Calculated properties

[PBEsol, harmonic] CsI2Br [R3m], element: Cs: frequency of the lowest optical phonon at the zone's centre by PBEsol (negative if imaginary) = 33 cm⁻¹, highest phonon at Γ without the LO shift by PBEsol = 153 cm⁻¹, lowest phonon among the waves that double the cell (negative if imaginary) by PBEsol = 11 cm⁻¹, most imaginary phonon (negative, or 0 if there is none) by PBEsol = 0 cm⁻¹, top of the phonon spectrum by PBEsol = 193 cm⁻¹, mean phonon frequency by PBEsol = 63 cm⁻¹
[PBEsol, harmonic] AgLi3Te2 [P-4m2], element: Ag: frequency of the lowest optical phonon at the zone's centre by PBEsol (negative if imaginary) = 49 cm⁻¹, highest phonon at Γ without the LO shift by PBEsol = 357 cm⁻¹, lowest phonon among the waves that double the cell (negative if imaginary) by PBEsol = 29 cm⁻¹, most imaginary phonon (negative, or 0 if there is none) by PBEsol = 0 cm⁻¹, top of the phonon spectrum by PBEsol = 364 cm⁻¹, mean phonon frequency by PBEsol = 179 cm⁻¹
[PBEsol, harmonic] RbBaAs [F-43m], element: Ba: frequency of the lowest optical phonon at the zone's centre by PBEsol (negative if imaginary) = 83 cm⁻¹, highest phonon at Γ without the LO shift by PBEsol = 115 cm⁻¹, lowest phonon among the waves that double the cell (negative if imaginary) by PBEsol = 46 cm⁻¹, most imaginary phonon (negative, or 0 if there is none) by PBEsol = 0 cm⁻¹, top of the phonon spectrum by PBEsol = 144 cm⁻¹, mean phonon frequency by PBEsol = 83 cm⁻¹
[PBEsol, harmonic] KAsH2 [C2], element: K: frequency of the lowest optical phonon at the zone's centre by PBEsol (negative if imaginary) = 76 cm⁻¹, highest phonon at Γ without the LO shift by PBEsol = 1983 cm⁻¹, lowest phonon among the waves that double the cell (negative if imaginary) by PBEsol = 37 cm⁻¹, most imaginary phonon (negative, or 0 if there is none) by PBEsol = 0 cm⁻¹, top of the phonon spectrum by PBEsol = 2035 cm⁻¹, mean phonon frequency by PBEsol = 531 cm⁻¹
[PBEsol, harmonic] CuDyS2 [R-3m], element: Cu: frequency of the lowest optical phonon at the zone's centre by PBEsol (negative if imaginary) = 64 cm⁻¹, highest phonon at Γ without the LO shift by PBEsol = 430 cm⁻¹, lowest phonon among the waves that double the cell (negative if imaginary) by PBEsol = -11 cm⁻¹, most imaginary phonon (negative, or 0 if there is none) by PBEsol = -11 cm⁻¹, top of the phonon spectrum by PBEsol = 449 cm⁻¹
[PBEsol, harmonic] InRbP2S6 [P312], element: Rb: frequency of the lowest optical phonon at the zone's centre by PBEsol (negative if imaginary) = 42 cm⁻¹, highest phonon at Γ without the LO shift by PBEsol = 558 cm⁻¹, lowest phonon among the waves that double the cell (negative if imaginary) by PBEsol = 20 cm⁻¹, most imaginary phonon (negative, or 0 if there is none) by PBEsol = 0 cm⁻¹, top of the phonon spectrum by PBEsol = 592 cm⁻¹, mean phonon frequency by PBEsol = 232 cm⁻¹
[PBEsol, harmonic] Cs2SeI6 [Fm-3m], element: Cs: frequency of the lowest optical phonon at the zone's centre by PBEsol (negative if imaginary) = 23 cm⁻¹, highest phonon at Γ without the LO shift by PBEsol = 183 cm⁻¹, lowest phonon among the waves that double the cell (negative if imaginary) by PBEsol = 19 cm⁻¹, most imaginary phonon (negative, or 0 if there is none) by PBEsol = 0 cm⁻¹, top of the phonon spectrum by PBEsol = 200 cm⁻¹, mean phonon frequency by PBEsol = 68 cm⁻¹
[PBEsol, harmonic] Cu3PoS3Cl [R3m], element: Cu: frequency of the lowest optical phonon at the zone's centre by PBEsol (negative if imaginary) = 51 cm⁻¹, highest phonon at Γ without the LO shift by PBEsol = 337 cm⁻¹, lowest phonon among the waves that double the cell (negative if imaginary) by PBEsol = 25 cm⁻¹, most imaginary phonon (negative, or 0 if there is none) by PBEsol = 0 cm⁻¹, top of the phonon spectrum by PBEsol = 348 cm⁻¹, mean phonon frequency by PBEsol = 168 cm⁻¹
[PBEsol, harmonic] Ba4As2O [I4mm], element: Ba: frequency of the lowest optical phonon at the zone's centre by PBEsol (negative if imaginary) = 26 cm⁻¹, highest phonon at Γ without the LO shift by PBEsol = 249 cm⁻¹, lowest phonon among the waves that double the cell (negative if imaginary) by PBEsol = -19 cm⁻¹, most imaginary phonon (negative, or 0 if there is none) by PBEsol = -19 cm⁻¹, top of the phonon spectrum by PBEsol = 379 cm⁻¹